crystal	case	theory	remark	Si-29 contact hyperfine constant [MHz]	b(²⁹Si) (A∥ = a + 2b) [MHz]
elemental silicon (Si)	defect pair of interstitial C and a substitutional C dopant, charge -1, spin 1/2, about C2v symmetry, nucleus: Si with 1 C at 1.89 Å and 3 Si at 2.35 to 2.42 Å, 1.89 Å from the atom with the most spin, mean of 2 alike	DD-PBE0 on HSE06 geometries	the isotropic part lacks core polarization	27.1	-0.52